First-principles data

crystal  symmetry  system  method  result
RuNiAl2  #123  -  PET-OMat-S (machine-learned potential)  formation energy -0.72 eV per atom
Pd5SnAs2  #71  same cell size and shape as Ni5SnAs2  r²SCAN  mean distance to the nearest neighbour 2.328 Å; mean distance from the Pd site to its first shell of neighbours 2.577 Å
InBrI2  #2  under an applied pressure of 4 GPa  GW (G₀W₀@HSE06)  computed band gap 2.37 eV
NbPd6Cu  #38  -  PET-OMat-S (machine-learned potential)  formation energy -0.29 eV per atom